Simulation summary

At the DFT-LDA level, a sheet of PbBr2 (space group Cmce) (1 layer) shows a valence band maximum below the vacuum level of 6.9 eV.
According to rigid-ion Morse (force field), the (010) surface plane of polar orthorhombic zirconia (film thickness 5.1 Å) has a surface formation energy of 2.7 J/m^2. In the lab, ZrO2 (monoclinic, P21/c) shows a mean surface energy of 1.9 J/m² (surface enthalpy, derived from calorimetric data).
According to DFT (r2SCAN), a neutral iron-on-nickel antisite in L12 FeNi3 (32-atom simulation cell) has a density of states within about 0.4 eV of the Fermi energy of 0.549 states/eV per atom, a spin polarization ratio near the Fermi energy of -54.62 %, a net spin magnetisation per cell of 43.39 Bohr magnetons and a maximum local spin moment of 3.293 Bohr magnetons.
According to DFT (r2SCAN), the (010) surface of MgCd2SeTe2 (space group Cm) (4.5 Å film) has a mean nearest-neighbour (NN) spacing of 2.618 Å, a vertical distance between the film's topmost and bottommost nuclei of 2.985 Å and a separation of the closest pair of atoms of 2.512 Å.